Computed values

Formula & Symmetry & System & Theory & Remark & Result \\
\hline
tetragonal NiRu$_{2}$ & I4/mmm, tetragonal & - & r²SCAN & - & N(E) within ~0.2 eV of E$_{F}$ 1.181 states/eV per atom; Fermi velocity averaged over the Fermi surface 3.848 10⁵ m/s; ħω_p (directional average) 6.672 eV; free-carrier plasma energy in the ab plane 7.281 eV; Drude plasma energy ħω_p along the c axis 5.248 eV; directionally averaged resistivity–mean free path product 5.029 10⁻¹⁶ Ω m² \\
tetragonal SnMgP$_{2}$ & I$\bar{4}$2d, tetragonal & +2.4% strain applied along the [110] axis & r²SCAN & - & static k value 10.8 \\
tetragonal GaZnIr$_{2}$ & P4/mmm, tetragonal & - & PBEsol & - & min. optical phonon freq. at Γ (imag. as negative) 96.45 cm-1 \\
hexagonal SnV$_{4}$N$_{2}$O & P$\bar{6}$m2, hexagonal & - & r²SCAN & - & mass density 6.834 g cm⁻³; mean nearest-neighbour distance 2.133 angstrom; lattice parameter along the a axis 3.061 angstrom; c 10.97 angstrom; mean first-shell distance at the V site 2.069 angstrom \\
cubic YCa$_{3}$ & Pm$\bar{3}$m, cubic & - & PBEsol & without LO-TO splitting & highest phonon wavenumber at q = 0 (without LO–TO splitting) 180 cm-1 \\
rhombohedral AlZn$_{3}$ & R$\bar{3}$m, rhombohedral & fixed Au$_{3}$Al cell & r²SCAN & - & ħω_p (directional average) 9.726 eV; free-carrier plasma energy in the ab plane 10.43 eV; Drude plasma energy ħω_p along the c axis 8.129 eV; directionally averaged resistivity–mean free path product 7.716 10⁻¹⁶ Ω m²; (ρλ)_ab 6.841 10⁻¹⁶ Ω m²; (ρλ)_c 10.37 10⁻¹⁶ Ω m² \\
hexagonal Al$_{2}$CuRh & P6$_{3}$mc, hexagonal & - & r²SCAN & - & heat of formation -0.59 eV atom⁻¹ \\
orthorhombic CSi$_{3}$ & Pmn2$_{1}$, orthorhombic & - & r²SCAN & - & N(E) within ~0.2 eV of E$_{F}$ 0.079 states/eV per atom \\